Simulation summary

Task: estimate the r2SCAN result for an O atom (bonded to 2 Ga and 1 Zn; 3.31 Å from the defect) at an O vacancy (charge 0; the missing O was bonded to 1 In, 1 Ga and 2 Zn; nearest metals Ga at 1.7 Å, Zn at 1.7 Å, In at 2.6 Å, Zn at 2.8 Å and Ga at 3.7 Å) in amorphous InGaZnO4 generated with a cooling rate of 3 K/ps (remark: such values missed their lab check; a learned potential made the glass).
Answer: C_Q (e²qQ/h) of ¹⁷O 6.10 MHz and η (EFG) 0.42